First-principles data

- wurtzite copper monoiodide: DFT (LDA) calculated band gap 1.24 eV; vs experiment: CuI (F-43m): band gap = 3.0 eV (approximate)